DFT results

α-cristobalite SiO2(101) with a single-silanol density of 4.9 nm⁻², reaction O-In(acac)2* + H2O → O-In(OH)(acac)* + Hacac (co-reactant's ligand exchange; following O-H* + In(acac)3 → O-In(acac)2* + Hacac; the grafted In is bonded to one O and one OH of the surface), 1.63 nm² surface cell / r2SCAN+rVV10 / transition-state In-O bond length, longer of the two bonds broken: 2.31 Å / lower bound on the magnitude of the TS imaginary frequency: 380 1/cm